amorphous In-Ga-Zn-O (In:Ga:Zn = 3:2:1), In atom (bonded to 6 O at 2.06 to 2.21 Å), defect-free, quenched sample 7
functional: HSE06 on r²SCAN geometries
remark: such values missed their lab check, which had only other elements; a learned potential made the glass
¹¹⁵In quadrupolar coupling constant C_Q: 144 MHz

HfO2:Gd (Pca2₁, 6.25% cation-site substitution, 1.56% of O sites vacant for charge balance), (111) film at -2% biaxial strain, one quasi-random Hf30Gd2O63 cell, uniform polarization reversal with oxygen crossing the cation planes, through Pbcm
functional: DFT (LDA)
remark: not checked against measurements
energy barrier for polarization reversal: 144.5 meV per formula unit
ΔE between final and initial polarization states, E_final − E_initial, with dopants kept on their original sites: 8.8 meV per formula unit
P_s along c (ΔP/2): 65.6 μC/cm2

a bilayer of SnSSe (S-Sn-Se from the bottom) on SnS2 in AbC AcB stacking, sites lettered from the bottom, anions in capitals, strained to a common lattice
functional: rev-vdW-DF2
remark: not checked against measurements
electrostatic potential offset between vacuum plateaus (top minus bottom): 355.1 mV
wavenumber of the rigid-layer shear mode: 19.4 cm^-1
rigid-layer compressional mode frequency: 30.5 cm^-1

gas-phase ion-pair formation e⁻ + PMe2(OtBu) → PMe(OtBu)⁺ + CH3⁻ + e⁻
functional: CCSD(T)//ωB97X-D3(BJ)
remark: not checked against measurements
0 K thermochemical limit for the reaction: 9.76 eV

bare RuO2 film surface, (110) orientation, reaction Ti(NMe2)4 → Ti(NMe2)3* + NMe2* (dissociative adsorption), 1.18 nm² cell
functional: r²SCAN+rVV10
remark: r2SCAN+rVV10's magnetism here may be an artefact
zero-point correction to E_ads before reaction: -0.04 eV

amorphous ternary oxide containing indium and zinc in a mole ratio of 5 to 1, H atom (of a hydroxyl; nearest O at 0.987 and 1.87 Å; its O has In at 2.17 Å (which has 6 O), In at 2.25 Å (6 O), In at 2.25 Å (5 O)) at interstitial H (charge +1; as a hydroxyl; nearest metals In at 2.6 Å, In at 2.7 Å, In at 2.7 Å, In at 2.8 Å and In at 2.8 Å)
functional: HSE06 on r²SCAN geometries
remark: such values missed their lab check, which had only other elements; a learned potential made the glass
²H quadrupole coupling constant C_Q: 0.229 MHz
asymmetry parameter η of the electric field gradient tensor: 0.02

amorphous ternary oxide containing gallium and zinc in a mole ratio of 1 to 5, O atom (neighbours Ga at 1.91 Å (which has 3 O), Zn at 2.00 Å (4 O), Zn at 2.00 Å (4 O), Zn at 2.17 Å (4 O); 2.48 Å from the defect) at an O vacancy (charge 0; the missing O was bonded to 1 Ga and 3 Zn; nearest metals Ga at 1.4 Å, Zn at 1.7 Å, Zn at 2.0 Å, Zn at 2.3 Å and Zn at 3.4 Å)
functional: r²SCAN with half a core hole
remark: such values missed their lab check; a learned potential made the glass
change in oxygen K-edge X-ray absorption onset energy from that of the same atom without the defect: -0.41 eV
O K-edge NEXAFS centroid shift referenced to the same atom without the defect: -0.43 eV

Si(100)-(2×1), with one H on each dimer atom, after adsorbing 2.5 HF per nm², reaction HF(g) → HF(surface, split or whole), 1.18 nm² cell
functional: RPBE//r²SCAN+rVV10
remark: r2SCAN+rVV10 missed its lab check on metals; a rebuilt layer, which a real surface needn't reach
coverage-averaged reaction energy, 0 → this coverage: -0.96 eV
mean energy change of the reaction on going from 1.7 nm⁻² to this coverage: -1.09 eV

SiC (space group F-43m, #216), Ga on Si's site at the C core of the 30° Shockley partial, Burgers vector 1/6⟨112⟩, line along ⟨110⟩, glide plane (111), core structure: glide set, with its core atoms paired along the line, one defect per 12.3 Å of line
functional: DFT (r2SCAN)
nearest-neighbor distance of Ga at the dislocation core, charge state -1: 2.03 Å
Löwdin Q(Ga), core site, charge state -1: 0.52 e
distance r from the core center, most stable site, charge state -1: 1.7 Å
excess Voronoi cell volume in the defect-free core at its preferred segregation site (charge state -1): 10.6 %

pyridine adsorbed on α-quartz SiO2(10-10) with 7.6 vicinal silanols per nm², coverage 0.76 per nm², intact
functional: rev-vdW-DF2//r²SCAN+rVV10
remark: the same calculation in r2SCAN+rVV10 missed its lab check
adsorption energy, negative when adsorption is favourable: -0.78 eV

Ag(111) slab, initially bare, with F surface coverage of 3.5 atoms per square nanometre, reaction 1/2 F2(g) → F(surface), 0.86 nm² cell
functional: r²SCAN+rVV10
remark: this method missed its lab check
coverage-averaged reaction energy, 0 → this coverage: -2.90 eV
mean energy change of the reaction on going from 1.2 nm⁻² to this coverage: -2.88 eV

amorphous InGaZnO4 of low density (5.24 g/cm³), In atom (with a share of the trapped electrons; neighbours O at 2.06, 2.14 and 2.17 Å; nearest metal In at 2.84 Å; 1.57 Å from the defect) at an O vacancy with one H 4.2 Å away (charge -1; as H on metal; the missing O was bonded to 2 In and 1 Zn; the metals nearest to the vacant site are In at 1.6 Å, In at 1.8 Å, Zn at 2.2 Å, Zn at 2.6 Å and In at 3.4 Å)
functional: DFT (r2SCAN)
remark: not checked against measurements; a learned potential made the glass; metals trap two of the electrons, and in HSE06 such forms are almost never as stable as charge +1; without the cell's charged background, about 0.2 eV higher per unit of positive charge; with the core hole its sign may differ
initial-state ΔBE(In 1s) vs. the In mean in the defect-free film: 0.14 eV
initial-state ΔBE(In 1s) vs. the same atom without the defect: 0.38 eV

aqueous conversion of [Hf(C6H4O2)2(OH)(H2O)2]⁻ (pentagonal bipyramidal, singlet, ligand bound by 4 phenolic O) to [Hf(C6H4O2)(C6H5O2)(OH)2(H2O)]⁻ (octahedral, singlet, ligand bound by 3 phenolic O, protonated at phenolic O), balanced by liquid water; ligand, in any protonation state: catecholate
functional: ωB97M-V/SMD//B3LYP-D4 with 12 explicit outer waters and a learned potential's vibrations
remark: not checked against measurements; unsure by about 10 kJ/mol
standard Gibbs energy change (ΔG°, 25 °C): 36.0 kJ/mol

N on O's site with added H near the interface of amorphous Al2O3 on bixbyite In2O3(001), 2.5 Å into the bixbyite In2O3 from interface 1
functional: DFT (r2SCAN)
remark: one site in one model; includes a wider rearrangement of the stack; an unsure charge correction; the passivant doesn't stay bonded at the defect; a lower electronic state wasn't relaxed; its depth differs with its charge; not checked against measurements
binding energy (positive if bound) relative to interstitial H 7.3 Å into the bixbyite In2O3 (Fermi level at the VBM of bixbyite In2O3): 0.60 eV

WSi2 (space group I4/mmm, #139), W on Si's site paired with interstitial Si, lowest such form found
functional: RPBE + dilute-defect thermodynamics
remark: not checked against measurements; may not be converged with the cell's size
apparent defect formation energy at 300 °C, stoichiometric composition: 9.00 eV
Arrhenius formation energy at 300 °C in Si-rich material (0.2 at.% excess Si): 10.71 eV
Arrhenius formation energy at 300 °C in W-rich material (0.2 at.% excess W): 5.84 eV

the aqueous cleavage of the Si-H bond of SiH(SiH3)2-H (a cluster model of silicon) by HF, 6 further explicit waters, etchant at 1 mol/L, associative path
functional: PBE0-D3(BJ)/SMD//B3LYP-D4
remark: this method missed its lab check; the change with temperature is unreliable
decadic logarithm of the Eyring–Polanyi rate per bond in s⁻¹ at 80 °C with etchant at 1 mol dm⁻³: -0.4

AlN(0001), with three F for every four top Al atoms, surface Al atom (bonded to 3 N and F; 1.8 Å below the adsorbate-free surface's top heavy atom) beside intact adsorbed HNMe2, coverage 1.00 per nm²
functional: r²SCAN on r²SCAN+rVV10 geometries
remark: the slab has an unscreened polarization field; a bond of the surface opens
Bader atomic charge q(Al) in the electronic ground state: 2.42 e
final-state Bader charge of Al, including the core-hole charge: 2.69 e

self-trapped holes (a peroxide at charge +2) in amorphous Ga-Zn oxide (Ga:Zn = 5:1), mean over sites at the top of the valence band
functional: DD-PBE0
remark: a learned potential made the glass; not checked against measurements, and a related check on crystals missed
(0/2+) charge transition level below the CBM: 3.12 eV
(0/2+) charge transition level above the VBM: 1.62 eV

wurtzite GaN (space group P63mc, #186), As_N–Ca_Ga pair, charge 0, spin 1/2, about C3v symmetry, nucleus: As with 3 Ga at 2.28 Å and 1 Ca at 2.63 Å, part of the defect and with the most spin
functional: r²SCAN on HSE06 geometries
arsenic-75 quadrupolar coupling constant C_Q: 209 MHz
spin density integrated over the atom's Voronoi cell: 0.563 electrons

fluorinated m-HfO2(-111) slab with 18.3 F atoms per nm² of surface, surface Hf atom (bonded to 3 O and 4 F, and to O of the adsorbate; 2.1 Å below the adsorbate-free surface's top heavy atom) beside intact adsorbed acetone, coverage 0.76 per nm²
functional: HSE06 ΔSCF on r²SCAN+rVV10 geometries
remark: its lab check passed, but had no case like this; the surface is metastable, as it has a lower form; a bond of the surface opens; less sure for a transition metal in a compound
XPS chemical shift of Hf 4f7/2 from the substrate component: 1.03 eV

vapor-phase conversion of TaH(CH3O)4 and BH3 into TaH2(CH3O)3 and BH2OCH3 by exchange of ligands
functional: collision theory for hard spheres 5 Å across
remark: not checked against measurements; no saddle was found, and the real rate may be far lower; the pair may be trapped as a complex
log10 of an upper limit on the rate constant (cm³ molecule⁻¹ s⁻¹) at 100 °C in the high-pressure limit: -9.2
log10 of an upper limit on the rate constant (cm³ molecule⁻¹ s⁻¹) at 200 °C in the high-pressure limit: -9.2
log10 of an upper limit on the rate constant (cm³ molecule⁻¹ s⁻¹) at 300 °C in the high-pressure limit: -9.1
log10 of an upper limit on the rate constant (cm³ molecule⁻¹ s⁻¹) at 400 °C in the high-pressure limit: -9.1

gas-phase dissociation BMe3(PMe3) → BMe3 + PMe3
functional: ωB97M-V//ωB97X-D3(BJ)
remark: not checked against measurements
bond cleavage energy at 0 K: 0.66 eV

corundum (Al2O3), Li_Al defect, charge -2, C3 symmetry
functional: PBEsol at r²SCAN's lattice
average Li–O bond length over 3 bonds to the defect Li: 1.903 Å

ordered Ga0.25Al0.75P (space group P-43m, #215), Sb_Ga defect, an ordered alloy
functional: G0W0@r²SCAN + r²SCAN relaxation energies
remark: not converged with the cell's size; not checked against measurements
(+/2+) charge transition level above the VBM: 1.25 eV
(0/+) charge transition level above the VBM: 1.73 eV

gas–solid reaction Co(CH2CHCH2)(CO)3(g) + 6 H2O(g) → Co(s) + 3 CO2(g) + 3 CO(g) + 17/2 H2(g), written per Co(CH2CHCH2)(CO)3 molecule
functional: RPBE//rev-vdW-DF2
remark: this method missed its lab check, putting depositions too far uphill
electronic reaction energy ΔE_r: 4.59 eV
reaction Gibbs energy at 200 °C with all gaseous species at partial pressures of 1 bar: -1.21 eV
reaction Gibbs energy at 300 °C with all gaseous species at partial pressures of 1 bar: -2.08 eV
reaction Gibbs energy at 400 °C with all gaseous species at partial pressures of 1 bar: -2.96 eV

Al(C2H5)2Cp adsorbed on Al-terminated D023-ZrAl3(110)
functional: rev-vdW-DF2
remark: this method missed its lab check; some starts fell apart, so it may be short-lived
formation energy (against Al(C2H5)2Cp(g)): -1.45 eV
formation energy referenced to solid Al and gas-phase CH4 and H2: 7.18 eV

monoclinic ZrO2 (space group P21/c, #14), S_O defect, charge +3, spin 1/2, on the O site with 3 Zr at a mean 2.09 Å, about C1 symmetry, nucleus: S with 1 O at 1.64 Å and 4 Zr at 2.52 to 3.09 Å, part of the defect and with the most spin
functional: PBEsol on HSE06 geometries
remark: this charge is never the stable one; the sign means little, as η is near 1
³³S nuclear quadrupole coupling constant: 40.3 MHz

amorphous ternary oxide containing indium and zinc in a mole ratio of 1 to 2, Zn atom (bonded to 4 O; 2.48 Å from the defect) at interstitial H (charge +1; as a hydroxyl; nearest metals Zn at 2.5 Å, Zn at 2.5 Å, Zn at 2.7 Å, Zn at 2.7 Å and In at 2.8 Å)
functional: DFT (r2SCAN)
remark: not checked against measurements; a learned potential made the glass; without the cell's charged background, about 0.2 eV higher per unit of positive charge; with the core hole its sign may differ
initial-state ΔBE(Zn 1s) vs. the Zn mean in the defect-free film: 0.10 eV
initial-state ΔBE(Zn 1s) vs. the same atom without the defect: -0.09 eV

c-BN, Ti_B defect, charge -1, spin 1, about Td symmetry, nucleus: B with 4 N at 1.56 to 1.57 Å, 4.42 Å from the atom with the most spin, mean of 24 alike
functional: hybrid DFT (HSE06)
¹¹B quadrupolar coupling constant C_Q: -0.09 MHz
spin density integrated over the atom's Voronoi cell: 0.001 electrons

bilayer of GaSe-type Ga2SeTe (Te-Ga-Ga-Se from the bottom) on SnSe2 in AbC BaaB stacking, sites lettered from the bottom, anions in capitals, strained to a common lattice
functional: rev-vdW-DF2
remark: not checked against measurements; rough, as the gap is nearly or fully closed
VBM relative to the vacuum level above: -5.442 eV
E_C − E_vac,top: -5.518 eV

amorphous ternary oxide containing indium and zinc in a mole ratio of 1 to 1, hydroxyl's O at interstitial H (charge -1; with two electrons trapped on metals)
functional: r²SCAN ΔSCF
remark: a learned potential made the glass; without the cell's charged background, about 0.2 eV higher per unit of positive charge; most sites may ionize in a larger cell; some sites aren't minima in HSE06; most sites include a lasting rearrangement of the glass; most sites are probably less stable than at charge +1
site-averaged O 1s CLS (30 sites, site BE minus mean O BE in the defect-free film): 1.06 eV
lowest of 30 site-resolved oxygen 1s binding-energy shifts, with the oxygen mean in the defect-free film taken as zero: 0.10 eV
O 1s BE shift vs. the defect-free film's O mean (highest of 30 sites): 1.78 eV
O 1s ⟨ΔE_b⟩ over the 4 sites with bonds to 2 In (zero at the mean O binding energy of the film without defects): 0.95 eV
O 1s core-level binding energy shift relative to the O average in the defect-free film, averaged over the 8 sites bonded to 2 In and 1 Zn: 1.08 eV
O 1s ⟨ΔE_b⟩ over the 7 sites with bonds to 3 In (zero at the mean O binding energy of the film without defects): 1.33 eV

the reaction Co(EtCp)2(g) + 2 SiCl4(g) + 9 H2(g) → CoSi2(s) + 7 C2H4(g) + 8 HCl(g)
functional: ωB97M-V with measured sublimation enthalpies and rev-vdW-DF2's formation energy of the solid
remark: this method missed its lab check
ΔH_r at 298 K: 6.17 eV